First-principles data

| formula | space group | case | theory | remark | D(E) averaged from about 0.4 eV below to about 0.4 eV above E_F [states/eV per atom] |
|---|---|---|---|---|---|
| Nb2W2S3Se5 | P3m1 | neutral S vacancy (site 3 of 3), 36-atom cell | PBE+D3(BJ) | doubtful | 0.379 |
| cubic MoBaO3 | - | v(Mo) (q = 0) defect, 35-atom simulation cell | PBEsol | - | 0.337 |
| delta-Ni2Si | - | - | PBE | - | 0.421 |
| AlNaSi | #67 | biaxially strained by -1% in the (110) plane | rSCAN | - | 0.105 |